At the r2SCAN level, InIrLa2 (Cmcm) shows a L* (CIELAB colour) of 71, a color coordinate a* of 5, a b* (CIELAB color) of 3 and a CIE 1976 a,b chroma of 5.
According to r2SCAN, AuIrMg2 (I4/mmm) has a L* (CIELAB colour) of 83, a color coordinate a* of 0.00, a b* (CIELAB color) of 6 and a CIE 1976 a,b chroma of 6.
According to r2SCAN+rVV10, AcInTe2 (R-3m) has a distance between the nearest actinium and tellurium atoms of 3.33 Å and a distance between the nearest indium and tellurium atoms of 3.46 Å.
At the r2SCAN level, PdPt5Sn2 (Pbam) shows a ΔEf of -0.42 eV per atom.
According to r2SCAN, BaNi12P6 (R-3m) has an electric field gradient Vzz at Ba of 1.65 ×10²¹ V/m², a Ba-site field-gradient asymmetry parameter of 0.00, a Ba quadrupolar coupling constant CQ (absolute value) of 9.42 MHz, a highest-frequency Ba NQR line of 4.71 MHz, an electric field gradient Vzz at P of 1.17 ×10²¹ V/m² and a P-site field-gradient asymmetry parameter of 0.61.
According to HSE06, Hf2Ru3Sb2 (R3m) has a computed band gap of 1.09 eV.
At the r2SCAN level, KCaIrH6 (F-43m) shows a computed lowest direct bandgap of 3.61 eV and a computed E_gap with SO coupling of 3.28 eV.
According to r2SCAN+rVV10, C10H15N3O2 (P2/c) has a G of 3.8 GPa, a Young's modulus of elasticity of 10.4 GPa, a Poisson coefficient of 0.37, a volumetric mass density of 1.40 g/cc, an incompressibility K of 12.3 GPa and a universal anisotropy factor AU of 4.0.